When tetragonal Ag2ZnSiTe4 (space group I-4) is calculated with r2SCAN+SOC (remark: The undoped crystal's own electrons and holes change the coefficient by 10 μV/K or more up to 10¹⁸ per cm³ at 900 K, and the second set's often at heavier doping and lower temperature too. Those values hang on the gap, and on giving electrons and holes the same relaxation time. r2SCAN usually makes a gap too narrow. HSE06 gives these bands a gap of 1.38 eV), the intrinsic charge-carrier density (ni, 600 K) is 1.6e+15 cm⁻³ and the intrinsic charge-carrier density (ni, 900 K) is 1.1e+17 cm⁻³.

When orthorhombic Ca2ZnSb2 (space group Cmc21) is calculated with HSE06+SOC, the intrinsic charge-carrier density (ni, 300 K) is 4.4e+14 cm⁻³, the intrinsic charge-carrier density (ni, 600 K) is 1.5e+17 cm⁻³ and the intrinsic charge-carrier density (ni, 900 K) is 1.5e+18 cm⁻³.

We ran r2SCAN+SOC on orthorhombic Sr2ZnZrS5 (space group Cmc21) (remark: The undoped crystal's own electrons and holes change the coefficient by 10 μV/K or more up to 10¹⁸ per cm³ at 900 K, and the second set's often at heavier doping and lower temperature too. Those values hang on the gap, and on giving electrons and holes the same relaxation time. r2SCAN usually makes a gap too narrow. HSE06 gives these bands a gap of 1.73 eV) and found that its intrinsic charge-carrier density (ni, 600 K) is 9e+14 cm⁻³ and its intrinsic charge-carrier density (ni, 900 K) is 9.3e+16 cm⁻³.

We ran r2SCAN+SOC on Sc2S3 (space group P-1) and found that its intrinsic charge-carrier density (ni, 900 K) is 1.6e+16 cm⁻³.

We ran HSE06+SOC on SnGeTe2 (space group R-3m) and found that its intrinsic charge-carrier density (ni, 300 K) is 2.6e+16 cm⁻³, its intrinsic charge-carrier density (ni, 600 K) is 1.4e+18 cm⁻³ and its intrinsic charge-carrier density (ni, 900 K) is 9.7e+18 cm⁻³.

When trigonal BiPtSbO6 (space group P-31c) is calculated with r2SCAN+SOC, the intrinsic charge-carrier density (ni, 900 K) is 2.2e+16 cm⁻³.

We ran r2SCAN+SOC on orthorhombic TiRhAs (space group Pnma) (remark: The undoped crystal's own electrons and holes change the coefficient by 10 μV/K or more up to 10²¹ per cm³ at 300 K, up to 10²¹ at 600 K and up to 10²¹ at 900 K, and the second set's often at heavier doping and lower temperature too. Those values hang on the overlap, and on giving electrons and holes the same relaxation time. r2SCAN can close a real gap. HSE06 gives these bands no gap) and found that its intrinsic charge-carrier density (ni, 300 K) is 1.7e+20 cm⁻³, its intrinsic charge-carrier density (ni, 600 K) is 3.6e+20 cm⁻³ and its intrinsic charge-carrier density (ni, 900 K) is 6.7e+20 cm⁻³.

When Co2PdNb4Se12 (space group C2/m) is calculated with HSE06+SOC, the intrinsic charge-carrier density (ni, 300 K) is 6.7e+19 cm⁻³, the intrinsic charge-carrier density (ni, 600 K) is 1.2e+20 cm⁻³ and the intrinsic charge-carrier density (ni, 900 K) is 1.9e+20 cm⁻³.